DFT results

As$_{3}$La$_{6}$SbTe$_{2}$ [#12] by r2SCAN+rVV10 → plasma frequency ω$_{p}$ 3.31 eV, square root of the mean-square Fermi velocity 6.10 ×10⁵ m/s, ρ$_{0}$ × λ 28.1 ×10⁻¹⁶ Ω m², ω$_{p}$,min 3.15 eV, ω$_{p}$,max 3.44 eV, resistivity–mean free path product along the best axis 26.2 ×10⁻¹⁶ Ω m²